The (101) surface of CoAuSn4 [P4/mmm] (11.1 Å film) was studied in DFT (PBEsol), where its work function equals 4.25 eV.
A (11-20)-cut slab of iridium monoboride (~14 Å thick, outermost Ir replaced by Ni) was studied in HSE06 hybrid DFT, where its work function equals 5.37 eV.
Within WC, a (010)-oriented surface of Co1 P1 Te1 [P2_1/c, no. 14] (14.4 Å thick film) is found to have a work function of 4.80 eV.
The (0001) surface of SrHg3 [P63/mmc] (5.1 Å film) was studied in r2SCAN meta-GGA, where its work function equals 3.35 eV.
A (11-20)-oriented surface of Al1 Ge1 P1 [P3m1, no. 156] (5.9 Å thick film) was studied in DFT-LDA, where its work function equals 5.12 eV.
A (11-20)-oriented surface of Be6 Ni1 Zn1 [R-3m, no. 166] (9.2 Å thick film) was studied in HSE12, where its work function equals 5.13 eV.
Within optB88-vdW, a (110)-oriented surface of Pt3 Rh5 [P4/mmm, no. 123] (5.7 Å thick film) is found to have a work function of 5.54 eV.
The (101) surface of V5Mo4Rh [P4/mmm] (5.9 Å film) was studied in r²SCAN+SOC, where its work function equals 3.70 eV.
A (11-20)-oriented surface of Cd1 Mg1 Se2 [R-3m, no. 166] (5.9 Å thick film) was studied in r2SCAN meta-GGA, where its work function equals 4.71 eV.
Within DFT (PBEsol), a (101)-oriented surface of Ag1 Sn4 [P4/nbm, no. 125] (4.4 Å thick film) is found to have a work function of 4.26 eV.
The (100) surface of CaAuZn3 [I4mm] (4.1 Å film) was studied in HSE06 hybrid DFT, where its work function equals 3.41 eV.
Within r²SCAN+SOC, a (110)-oriented surface of Ge1 Pt1 Sn1 [F-43m, no. 216] (6.6 Å thick film) is found to have a work function of 4.60 eV.